First-principles data

Formula & Space group & System & Theory & Calculated energy band gap [eV] \\
\hline
tetragonal IrIn$_{6}$ & No. 123 & - & WC+SOC & 0.00 \\
SrGa4O7 & C2/c & -0.8% uniaxial strain along [001] & DFT-r2SCAN & 3.19 \\